Compound  Space group  System  Method  Remark  Result
Mg2Cd4TeSSe4  C2/m  -  GGA-PBEsol  -  shear modulus (Hill average) 33.45 GPa; Young's modulus (Hill average) 85.90 GPa; Poisson's ratio (Hill average) 0.284; longitudinal speed of sound in a polycrystal 4.263 km/s; transverse speed of sound in a polycrystal 2.341 km/s; elastic Debye temperature 276.9 K
TiNbGe2As2  P4mm  -  HSE  -  density of states within about 0.2 eV of the Fermi level 0.220 states/eV per atom
intermetallic Pt4NbW3  I4/mmm  -  GGA-PBEsol  -  shear modulus (Hill average) 152.7 GPa; Young's modulus (Hill average) 393.1 GPa; elastic constant C11 612.2 GPa; elastic constant C12 78.56 GPa; elastic constant C13 225.3 GPa; elastic constant C33 484.8 GPa
indium gallium nitride (InGa2N3)  Imm2  -  PET-OMat-S (machine-learned potential)  -  mean lattice thermal conductivity at 300 K 70.88 W/(m K); mean lattice thermal conductivity at 300 K with a single isotope of each element 78.68 W/(m K)
indium gallium telluride (In2GaTe3)  P-3m1  -  GGA-PBEsol  without LO-TO splitting  top optical phonon 123 cm⁻¹
In3PBi2  P3m1  -  rev-vdW-DF2  -  energy of formation 0.05 eV per atom
intermetallic MoPt2  I4/mmm  on the lattice of TaPt2  MACE-MPA-0 (machine-learned potential)  -  lowest optical phonon at the zone centre (negative if imaginary) 83.83 cm⁻¹
strontium vanadium oxide (SrV2O6)  C2/m  +0.8% biaxial strain in the (010) plane  r2SCAN+D3(BJ)  -  calculated smallest direct gap 2.971 eV
cesium zinc fluoride (Cs2ZnF5)  P4/mmm  -  GGA-PBEsol  -  volume 21.0 Å³ per atom
intermetallic TaMo  Amm2  -  GGA-PBEsol  -  resistivity at 300 K 7.3 μΩ cm
IrTeCl  P3m1  -  PET-MAD-S 1.6+D3(BJ) (machine-learned potential)  -  shear modulus (Hill average) 22.73 GPa; Young's modulus (Hill average) 57.86 GPa; elastic constant C11 122.5 GPa; elastic constant C12 42.91 GPa; elastic constant C13 20.74 GPa; elastic constant C33 38.65 GPa
titanium selenide (Ti2Se3)  R-3c  -0.5% biaxial strain in the (0001) plane  r²SCAN  -  lattice constant a 6.363 Å; lattice constant c 17.63 Å; density 5.362 g/cm³; mean distance to the nearest neighbour 2.550 Å; shortest distance from Ti to its first shell of neighbours 2.550 Å; longest distance from Ti to its first shell of neighbours 2.819 Å
Ag2ZnSnSe3S  Cm  -  evGW0@r2SCAN  -  calculated smallest direct gap 0.727 eV
SrGeF6  Fm-3m  -  LDA  -  mean electron mass 0.62 electron masses
ScPdCoGa  F-43m  -  r²SCAN  not the ground state  density 7.841 g/cm³; mean distance to the nearest neighbour 2.681 Å; lattice constant a 6.190 Å; mean distance from the Pd site to its 8 nearest neighbours 2.681 Å
scandium tantalum phosphide (ScTaP2)  P4/mmm  -  GGA-PBEsol  without LO-TO splitting  top optical phonon 411 cm⁻¹
Hg3ZnS2Te2  Pmm2  +2.4% biaxial strain in the (001) plane  GGA-PBEsol  -  energy relative to the unstrained cell 4.585 meV/atom; mean in-plane stress, positive in tension 1.080 GPa
intermetallic LaIrIn2  Cmcm  -  HSE  -  energy of formation -0.71 eV per atom
indium gallium nitride (In2GaN3)  P3m1  -  GGA-PBEsol  -  lowest optical phonon at the zone centre (negative if imaginary) 48.26 cm⁻¹
TiNiCuAl  F-43m  +0.5% biaxial strain in the (001) plane  MACE-MPA-0 (machine-learned potential)  without LO-TO splitting  top optical phonon 285 cm⁻¹
intermetallic LaPt3Zn2  P6/mmm  -  HSE  -  calculated band gap 0.00 eV
La3Y3Bi3Te2Se  Cm  at 3 GPa  HISS  -  calculated band gap 0.00 eV
BaSn3Pd  I4mm  -  optB88-vdW  -  energy of formation -0.68 eV per atom
Ru6GeSi2  P-6  -  GGA-PBEsol  -  bulk modulus 258 GPa